{"compound": "MgZn₃Se₄", "space_group": "P4̄3m", "system": "vanadium atom occupying a magnesium lattice site, ordered alloy, at the chemical-potential limit that minimizes the defect formation energy, μ_V = -0.44 eV and μ_Mg = -1.24 eV referenced to the elements", "method": "r2SCAN with HSE06 band edges", "remark": "not checked against measurements", "defect formation energy of the +2 charge state for EF at the valence band edge [eV]": -0.51, "defect formation energy of the +1 charge state for EF at the valence band edge [eV]": -0.58, "defect formation energy of the 0 charge state for EF at the valence band edge [eV]": 1.10, "defect formation energy of the -1 charge state for EF at the valence band edge [eV]": 4.38, "formation energy with the Fermi level at midgap [eV]": 0.74}
{"compound": "gaseous NHiPr", "system": "name: isopropylaminyl radical", "method": "binary-encounter-Bethe (BEB) theory on G0W0 levels//ωB97X-D3(BJ)", "remark": "not checked against measurements", "electron energy at the ionization cross section maximum [eV]": 76}
{"compound": "regular Si-Si bond site in the near-interface region of SiO₂ on (001)-oriented Si₀.₇₅Ge₀.₂₅ pseudomorphically strained to Si", "system": "1.5 Å into the Si0.75Ge0.25 from interface 1, total charge 0, reaction: Si-Si + HF → Si-F + H-Si", "method": "r2SCAN + harmonic transition-state theory", "remark": "one path at one site in one model; only H's modes are counted; no tunnelling; not checked against measurements", "kH/kD for the reverse reaction at 125 °C": 2.4, "kH/kD for the reverse reaction at 400 °C": 1.8}
{"compound": "TiSi₂", "space_group": "P6₂22", "system": "cleavage along the (011̄2) plane, C40 structure, cut between atomic planes 0.44 Å apart, with 1 Si per cell outermost on one side and 2 Si per cell on the other", "method": "DFT-r2SCAN", "remark": "r2SCAN probably overstates the clean faces' magnetism", "maximum local magnetic moment at a rigid opening of 1.4 Å [μ_B]": 0.53, "maximum local magnetic moment at a rigid opening of 1.9 Å [μ_B]": 0.66, "maximum local magnetic moment at a rigid opening of 2.6 Å [μ_B]": 0.73, "maximum local magnetic moment at a rigid opening of 3.6 Å [μ_B]": 0.74, "max. atomic magnetic moment (rigid cleavage, fully separated) [μ_B]": 0.74}
{"compound": "transfer of one hydrogen atom from CoH(PF₃)₄* to the surface, leaving Co(PF₃)₄*, on CoSi(100) (Co/Si-terminated, 2.6 preadsorbed PF₃/nm²)", "system": "in-plane cell area 1.56 nm²", "method": "harmonic transition-state theory on RPBE//rev-vdW-DF2", "remark": "may be too fast, as any rise to the separated fragments isn't counted; the reactant is unbound in this method, so this means little", "log10(kf/s⁻¹) at 200 °C": 2.0, "log10(kf/s⁻¹) at 300 °C": 4.0, "log10(kf/s⁻¹) at 400 °C": 5.3}
{"compound": "a-Ta₃₆Si₅₄C₁₀", "system": "quenched from the liquid, stationary atoms", "method": "LDA + Kubo-Greenwood on PBEsol geometries", "remark": "the same calculation in r2SCAN missed its lab check on glasses; glasses richer in Si come out far too low; some light atoms bonded to each other; a learned potential made the glass", "ρ0 [μΩ·cm]": 171}
{"compound": "amorphous oxide with a metal composition of In:Ga:Zn = 3:1:2", "system": "O atom (bonded to 2 In and 1 Ga; 3.81 Å from the defect) at interstitial H (charge -1; as a hydroxyl; nearest metals Ga at 2.4 Å, Ga at 2.5 Å, In at 2.6 Å, In at 2.7 Å and Zn at 3.2 Å)", "method": "DFT-r2SCAN", "remark": "such values missed their lab check; a learned potential made the glass; it may ionize in a larger cell; metals trap two of the electrons, and in HSE06 such forms are almost never as stable as charge +1", "C_Q (e²qQ/h) of ¹⁷O [MHz]": 4.10, "ηQ": 0.61}
{"compound": "2H-WS2 (P63/mmc) with Hf on 4.17% of the W sites (7.7×10²⁰ cm⁻³)", "system": "bulk layered crystal, periodic array of neutral dopants, at the undoped r2SCAN+rVV10 lattice, no spin-orbit coupling", "method": "LAK on r2SCAN+rVV10 geometries", "remark": "not checked against measurements; its carriers just fill a band of the ordered array, and might be free in a random alloy", "calculated Eg(doped) − Eg(undoped), taken between host-like band edges [eV]": -0.098}
{"compound": "reduced-density amorphous InGaZnO₄ (ρ = 5.53 g cm⁻³)", "system": "O atom (neighbours Ga at 1.86 Å (which has 4 O), Zn at 1.91 Å (4 O), In at 2.10 Å (5 O)), pristine structure from quench run 8, 1 eV line broadening, absolute energy scale set by the measured peak of ZnO", "method": "r2SCAN with a full core hole", "remark": "not checked against measurements; a learned potential made the glass", "O K-edge σ_abs at peak 1 of 3 [Mb]": 1.07, "O K-edge XANES peak height (absolute cross section, 2nd of 3 peaks) [Mb]": 0.94, "absolute height of the 3rd of 3 oxygen K-edge absorption peaks [Mb]": 0.37}
{"compound": "Si₂H₆ adsorption on GaN(0001) covered by NH₂ on 0.75 and NH₃ on 0.25 of the top Ga atoms", "system": "molecular adsorption, coverage 0.95 nm⁻²", "method": "r2SCAN+rVV10", "remark": "the slab has an unscreened polarization field", "E_def,surf [eV]": 0.01, "E(adsorbate in adsorbed geometry) − E(relaxed free adsorbate) [eV]": 0.05, "ΔE_int of the deformed adsorbate and slab [eV]": -0.39, "nonlocal dispersion component of E_ads [eV]": -0.22}
{"compound": "a-Al₃O₃N", "system": "one triplet O2 molecule", "method": "r2SCAN on r2SCAN+rVV10 geometries", "remark": "not checked against measurements; a learned potential made the glass; the search can miss sites where the gas takes an electron or reacts; for the intact gas, which may also react with the glass; may be too low, as a cell with no path isn't counted; in some cells the gas reacts beyond the saddle, or the gas is partly an ion, which semilocal DFT favours, or some of the gas's spin passes to the glass, or another electronic state may be lower, or the barrier is only a lower bound for its path, or a lower path may be missing", "4-cell median of the bottleneck energy on the easiest diffusion path through the glass, relative to the most stable site [eV]": 3.28}
{"compound": "amorphous oxide with a metal composition of In:Ga:Zn = 10:1:1", "system": "O atom (bonded to 3 In and 1 Ga; 3.94 Å from the defect) at interstitial H (charge +1; as a hydroxyl; nearest metals Zn at 2.5 Å, In at 2.8 Å, In at 2.9 Å, In at 2.9 Å and In at 3.0 Å)", "method": "LAK on r2SCAN geometries", "remark": "such values missed their lab check; a learned potential made the glass; the sign means little, as η is near 1", "C_Q (e²qQ/h) of ¹⁷O [MHz]": -2.09}
{"compound": "amorphous oxide with a metal composition of In:Ga:Zn = 1:2:1", "system": "O atom (bonded to 1 In, 2 Ga and 1 Zn; 3.68 Å from the defect) at interstitial H (charge -1; as H on metal; nearest metals Ga at 1.5 Å, Ga at 2.6 Å, Ga at 2.8 Å, Ga at 3.4 Å and Zn at 3.4 Å)", "method": "DFT-r2SCAN", "remark": "such values missed their lab check; a learned potential made the glass; usually not the lowest form at this charge; includes a lasting rearrangement of the glass", "C_Q (e²qQ/h) of ¹⁷O [MHz]": 2.00, "ηQ": 0.60}
{"compound": "TiN(100) surface, no adsorbates or surface termination groups", "system": "reaction Ta(NMe2)5 → Ta(NMe2)4* + NMe2* (dissociative adsorption), A = 1.16 nm² per surface cell", "method": "r2SCAN+rVV10", "remark": "crowded by its periodic images; its electronic state is in doubt", "q_Bader of the reacting Ti atom at the TS [e]": 1.91, "q_Bader of the reacting Ta atom at the TS [e]": 2.25}
{"compound": "gas-phase oxidative addition Ir(EtCp)(CO) + CH3CH2I → Ir(C2H5)(EtCp)I(CO)", "method": "ωB97M-V//ωB97X-D3(BJ)", "κ_Eck at 100 °C for the highest TS along the path on the singlet PES": 1, "κ_Eck at 200 °C for the highest TS along the path on the singlet PES": 1, "κ_Eck at 300 °C for the highest TS along the path on the singlet PES": 1, "κ_Eck at 400 °C for the highest TS along the path on the singlet PES": 1}
{"compound": "Ga_i point defect near the interface of a-Al₂O₃ on a-InGa₃Zn₂O₈", "system": "5.2 Å from interface 2 in a-Al₂O₃, bonded to 4 O for q = +3 and to 1 O for q = +1", "method": "TASK", "remark": "one site in one model; a metastable level in HSE06; the same calculation in HSE06 missed its lab check", "Fermi level above the amorphous InGa₃Zn₂O₈ VBM at which charge states +2 and +1 have equal formation energy [eV]": 2.58}